DFT results

Calculations on Ti4IrRh3Sb4 in P-43m with r2SCAN meta-GGA yield a hole effective mass mh* harmonically averaged over directions of 0.623 m_0, a Hill shear modulus of 64.51 GPa, an E_VRH of 170.5 GPa, a highest zone-center phonon frequency of the computed cell of 278.1 1/cm, a mixing enthalpy with respect to F-43m TiRhSb and F-43m TiIrSb of 0.373 meV atom⁻¹ and a νH of 0.321.
With r2SCAN meta-GGA, we obtain for Ga2Al3P4As in Imm2 a maximum first-shell As–neighbour separation r_max of 2.431 Å.
Calculations on tetragonal Ba3La in I4/mmm with DFT-LDA yield a mean density of states in a window of roughly ±0.2 eV centred on EF of 1.425 states/eV per atom and a mean Fermi velocity ⟨vF⟩ of 3.860 10⁵ m/s.
With r2SCAN meta-GGA, we obtain for YMnCo4 in F-43m an enthalpy of formation of -0.15 eV atom⁻¹.